{"formula": "bare, unpassivated (110) RuAl", "case": "surface Ru atom (bonded to H, 6 Al and 4 Ru; 0.1 Å above the adsorbate-free surface's top heavy atom; one of 2 alike) beside reacted SiH3(NiPr2) (split into C6H15NSi (on Al and Ru) and 2 × H (on Ru)), surface coverage 1.00 nm⁻²", "xc": "r²SCAN ΔSCF on r²SCAN+rVV10 geometries", "remark": "its lab check passed, but had no case like this; other products may be lower", "ruthenium 3d5/2 core-electron binding energy shift (ΔCEBE) from the same level in the substrate [eV]": -0.01, "Ru 3d5/2 initial-state shift vs. the substrate line [eV]": 0.07, "ΔBE_final(Ru 3d5/2) vs. substrate peak [eV]": -0.08}
{"formula": "Ru(0001), with a quarter layer of O in hcp hollows (2×2)", "case": "Ru atom (bonded to 10 C) of intact adsorbed RuCp2, coverage 0.99 per nm²", "xc": "PBEsol ΔSCF on r²SCAN+rVV10 geometries", "remark": "not checked against measurements; less sure for a transition metal in a compound", "core-level Ru 3d5/2 binding-energy shift (relative to Ru bonded to 10 C in gaseous RuCp2, after adding the adsorbate-free surface's work function) [eV]": -0.32}
{"formula": "adsorbate-free Rh(111)", "case": "Ru atom (bonded to 4 O, and to Rh of the surface) of intact adsorbed RuO4, surface coverage 1.01 nm⁻²", "xc": "r²SCAN ΔSCF on r²SCAN+rVV10 geometries", "remark": "not checked against measurements; partly dissociated, with a bond stretched by over 18%; at best metastable, as a reacted form is lower; less sure for a transition metal in a compound", "ruthenium 3d5/2 core-electron binding energy shift (ΔCEBE) from Ru bonded to 4 O in gaseous RuO4, after addition of the work function of the surface without adsorbate [eV]": -8.71, "initial-state Ru 3d5/2 binding energy shift (vs. Ru bound to 4 O in gaseous RuO4, work function of the adsorbate-free surface added) [eV]": -4.34, "core-hole screening part of ΔE_B(Ru 3d5/2) relative to Ru coordinated by 4 O in RuO4(g), with the adsorbate-free work function Φ added [eV]": -4.37}
{"formula": "adsorbate-free W(110)", "case": "Ru atom (bonded to 7 C, and to W of the surface) of intact adsorbed tricarbonyl(2,3-dimethylbutadiene)ruthenium, surface coverage 0.88 nm⁻²", "xc": "RPBE ΔSCF on r²SCAN+rVV10 geometries", "remark": "not checked against measurements; at best metastable, as a reacted form is lower; less sure for a transition metal in a compound", "core-level Ru 3d5/2 binding-energy shift (relative to Ru bonded to 7 C in gaseous Ru(dmbd)(CO)3, after adding the adsorbate-free surface's work function) [eV]": -1.80}